Computed values

Compound  Symmetry  System  Theory  Remark  Highest zone-center phonon [cm-1]
Ni₂InSb  Immm  P = 8 GPa  PET-OMat-S (machine-learned potential)  without LO-TO splitting  165
CsAu₃Se₂  P-3m1  -1.5% (10-10) biaxial strain  PBEsol  without LO-TO splitting  245
BN  -  sheet, +1.2% uniaxial strain along a shortest lattice vector  PBE  without LO-TO splitting  1329
ordered CaZr₀.₅Ti₀.₅O₃  Pmm2  -  MACE-MPA-0 (machine-learned potential)  without LO-TO splitting  731